Formula  Symmetry  Functional  Shear modulus (VRH average) [GPa]  Polycrystalline Young's modulus (Hill) [GPa]  C11 [GPa]  C12 [GPa]  C13 [GPa]  C33 [GPa]
AgGaHg2Te4  No. 121  PET-OMAD-S (machine-learned potential)  14.63  39.48  56.20  38.85  37.62  53.95